intermetallic MgScIrNi in F-43m by vdW-DF-cx -> lowest zone-center optical phonon frequency (negative if imaginary) 142.8 cm⁻¹
Sc4Sb3Se in Pm-3m by r2SCAN (remark: without LO-TO splitting) -> top zone-centre optical mode 235 cm⁻¹
NiCu2In in P4/mmm by r2SCAN -> atomic volume 13.3 A^3/atom
In2PAs in I-42d by PBEsol -> bulk modulus 61 GPa
calcium platinum silicide (CaPtSi) in P4/nmm by GAM -> formation energy -0.53 eV per atom
CaRuIrSi2 in I-4m2 by PBEsol -> lowest zone-center optical phonon frequency (negative if imaginary) 161.5 cm⁻¹, ab-plane electron-phonon resistivity at 300 K 27.14 uOhm cm, phonon-limited electrical resistivity ρc at 300 K 18.41 uOhm cm, e-ph coupling constant 0.324, electron mean free path λ (300 K) 6.786 nm
HfPt2Au in I4/mmm, +0.5% biaxial strain in the (001) plane by PBEsol (remark: without LO-TO splitting) -> top zone-centre optical mode 150 cm⁻¹
barium copper nickel germanide (Ba2CuNiGe6) in Amm2 by HSE06 -> atomic volume 20.7 A^3/atom
NiSc2SiO6 in R-3 by r2SCAN -> max. Γ phonon freq. (computed cell) 766.4 cm⁻¹, maximum site-projected spin moment 1.681 μ_B
AgCaISe in R-3m by SCAN -> CBM effective mass 0.35 mₑ
BrF2Rb in P6_3/mmc by AM05 (remark: without LO-TO splitting) -> top zone-centre optical mode 511 cm⁻¹
Ca3GeO5 in P-43m by HSE06 (remark: without LO-TO splitting) -> top zone-centre optical mode 800 cm⁻¹
AuClSe in P-1 by rVV10 -> bulk modulus 23 GPa
AgAu2ISe3Te in Cm by PBEsol -> formation energy 0.00 eV per atom
Ta5Ni2 in I4/mmm, on the lattice of Ta5Pd2 by HSE06 -> density of states within about 0.2 eV of the Fermi energy 0.793 states/eV per atom
hafnium tantalum platinum sulfide (HfTa2Pt2S10) in C2/m, +1.5% equibiaxial strain in (100) by r2SCAN+D3(BJ) -> density of states within about 0.4 eV of the Fermi energy 0.312 states/eV per atom, elastic strain energy 3.796 meV/atom, mean in-plane stress (negative in compression) 1.929 GPa